hexagonal Ni6InSb (space group P-6m2), neutral antisite indium on the nickel sublattice (site 1 of 2), supercell of 24 atoms
functional: r²SCAN
density of states within about 0.4 eV of the Fermi energy: 0.692 states/eV per atom

tetragonal SrRh4P3 (space group P4/mmm), sulfur at the phosphorus position (4-fold site), 1 of 12 replaced
functional: HSE
density of states within about 0.4 eV of the Fermi energy: 0.256 states/eV per atom

triclinic Pd5S (space group P-1)
functional: r²SCAN
density of states within about 0.4 eV of the Fermi energy: 0.813 states/eV per atom
polycrystalline shear modulus in the Voigt-Reuss-Hill approximation: 36.33 GPa
E_VRH: 101.2 GPa
VRH Poisson's ratio: 0.393
polycrystalline longitudinal elastic wave velocity v_l: 4.427 km/s
shear sound speed (polycrystalline): 1.861 km/s

tetragonal Fe2CoSnN (space group P4/mmm), neutral iron vacancy defect, supercell of 30 atoms
functional: r²SCAN
density of states within about 0.4 eV of the Fermi energy: 0.621 states/eV per atom
spin polarisation near the Fermi level: -31.84 %
total spin magnetic moment of the cell: 28.32 Bohr magnetons
largest atomic spin magnetic moment: 2.370 Bohr magnetons

tetragonal InSn3Te4 (space group P4/mmm)
functional: r²SCAN
density of states within about 0.4 eV of the Fermi energy: 0.241 states/eV per atom

Mg2Ni3In3 (space group P63/mcm), Si substituting for In, 1 in 12
functional: BLYP
density of states within about 0.4 eV of the Fermi energy: 0.383 states/eV per atom

orthorhombic TaNb2WS8 (space group Pmm2), chlorine at the sulfur position (next to 1 Nb and 2 Ta), 1 of 16 replaced
functional: GFN1-xTB (tight binding)
density of states within about 0.4 eV of the Fermi energy: 0.614 states/eV per atom

orthorhombic Ca2MnAlO5 (space group Ima2), chlorine at the oxygen position (next to 2 Al), 1 of 20 replaced
functional: HISS
density of states within about 0.4 eV of the Fermi energy: 0.019 states/eV per atom
total spin magnetic moment of the cell: 17 Bohr magnetons
largest atomic spin magnetic moment: 3.873 Bohr magnetons

Sr2RuZnO6 (space group C2/m), Hg substituting for Zn, 1 in 4
functional: r2SCAN+D3(BJ)
density of states within about 0.4 eV of the Fermi energy: 0.328 states/eV per atom
spin polarisation near the Fermi level: 91.83 %
total spin magnetic moment of the cell: 8.002 Bohr magnetons
largest atomic spin magnetic moment: 1.241 Bohr magnetons

rhombohedral CoCu2Al2 (space group R3m), silicon at the aluminum position (next to 9 Al and 3 Co), 1 of 14 replaced
functional: GGA-PBEsol
density of states within about 0.4 eV of the Fermi energy: 0.627 states/eV per atom
spin polarisation near the Fermi level: -22.53 %
largest atomic spin magnetic moment: 0.817 Bohr magnetons

tetragonal RuRh3Co2Al6 (space group P4/mmm), neutral rhodium vacancy defect (next to 8 Al, 2 Co and 4 Rh), supercell of 48 atoms
functional: GGA-PBEsol
density of states within about 0.4 eV of the Fermi energy: 0.405 states/eV per atom
spin polarisation near the Fermi level: 5.25 %
total spin magnetic moment of the cell: 1.565 Bohr magnetons
largest atomic spin magnetic moment: 0.301 Bohr magnetons

tetragonal Ba2Al4Si3Ge (space group P-4m2), neutral aluminum vacancy defect (site 1 of 3), supercell of 30 atoms
functional: GGA-PBEsol
density of states within about 0.4 eV of the Fermi energy: 0.297 states/eV per atom

monoclinic TiVW4N6 (space group Pm)
functional: HSEsol
density of states within about 0.4 eV of the Fermi energy: 0.344 states/eV per atom

rhombohedral YNi4GaAl2 (space group R-3m), neutral antisite gallium on the nickel sublattice (13-fold site), supercell of 32 atoms
functional: r²SCAN
remark: doubtful: the average over energy may be far from the value at the Fermi level itself, and can even change the other way
density of states within about 0.4 eV of the Fermi energy: 0.463 states/eV per atom

rock-salt indium monophosphide (space group Fm-3m)
functional: r2SCAN+SOC
remark: doubtful
density of states within about 0.4 eV of the Fermi energy: 0.376 states/eV per atom

Au8Ag3In2 (space group Cmmm)
functional: HISS
density of states within about 0.4 eV of the Fermi energy: 0.265 states/eV per atom

tetragonal AgCuZnGeTe4 (space group I-4)
functional: HSE
density of states within about 0.4 eV of the Fermi energy: 0.028 states/eV per atom

cubic Laves phase ZrMo2, scandium at the zirconium position, 1 of 8 replaced
functional: OFR2
density of states within about 0.4 eV of the Fermi energy: 0.672 states/eV per atom

monoclinic Pt4S4Se3Te (space group Pm), neutral sulfur vacancy defect (site 3 of 4), supercell of 24 atoms
functional: HSE06+D3(BJ)
density of states within about 0.4 eV of the Fermi energy: 0.195 states/eV per atom

U2Ni2In (space group P4/mbm), Al substituting for In, 1 in 6
functional: BEEF-vdW
density of states within about 0.4 eV of the Fermi energy: 2.177 states/eV per atom
total spin magnetic moment of the cell: 20 Bohr magnetons
largest atomic spin magnetic moment: 1.740 Bohr magnetons

orthorhombic ZrTiTa2Si8 (space group Amm2), neutral antisite silicon on the tantalum sublattice, supercell of 36 atoms
functional: GGA-PBEsol
remark: doubtful: it relaxed to a cell whose proportions differ from the given one's by over 8%
density of states within about 0.4 eV of the Fermi energy: 0.379 states/eV per atom

rhombohedral PtNi2Si3 (space group R3m), tin at the silicon position (site 1 of 3), 1 of 12 replaced
functional: HISS
density of states within about 0.4 eV of the Fermi energy: 0.284 states/eV per atom

cubic Ti2Ni (space group Fd-3m), silver at the titanium position (6-fold site), 1 of 16 replaced
functional: HSE
density of states within about 0.4 eV of the Fermi energy: 0.605 states/eV per atom

monoclinic Pt2Ni3CuAl6 (space group Cm), gold at the platinum position (next to 8 Al, 1 Cu, 4 Ni and 1 Pt), 1 of 6 replaced
functional: r2SCAN+SOC
density of states within about 0.4 eV of the Fermi energy: 0.288 states/eV per atom

trigonal Ni2Au3CuSn6 (space group P-3m1)
functional: SOGGA
density of states within about 0.4 eV of the Fermi energy: 0.401 states/eV per atom

cubic Sc3SiC (space group Pm-3m), indium at the silicon position, with 12.5% indium
functional: HSE
density of states within about 0.4 eV of the Fermi energy: 0.334 states/eV per atom

monoclinic Ag6Al (space group C2/m), platinum at the silver position (next to 11 Ag and 1 Al), 1 of 24 replaced
functional: GGA-PBEsol
density of states within about 0.4 eV of the Fermi energy: 0.286 states/eV per atom

Ir7In (space group Fm-3m), neutral Ir vacancy (next to 12 Ir), 32-atom cell
functional: GGA-PBEsol
density of states within about 0.4 eV of the Fermi energy: 0.803 states/eV per atom

trigonal Ca3Al4Sn2 (space group P31m), gallium at the tin position, 1 of 6 replaced
functional: HSE
density of states within about 0.4 eV of the Fermi energy: 0.276 states/eV per atom

cubic Mn3SnN (space group Pm-3m), carbon at the nitrogen position, 1 of 7 replaced
functional: AM05
density of states within about 0.4 eV of the Fermi energy: 0.936 states/eV per atom
spin polarisation near the Fermi level: -24.27 %
total spin magnetic moment of the cell: 17.87 Bohr magnetons
largest atomic spin magnetic moment: 0.908 Bohr magnetons

tetragonal HfIrGa5 (space group P4/mmm), germanium at the gallium position (12-fold site), with 20% germanium
functional: r²SCAN
density of states within about 0.4 eV of the Fermi energy: 0.328 states/eV per atom

tetragonal HfPd2Ag (space group P4/mmm), scandium at the hafnium position, 1 of 8 replaced
functional: GGA-PBEsol
density of states within about 0.4 eV of the Fermi energy: 0.333 states/eV per atom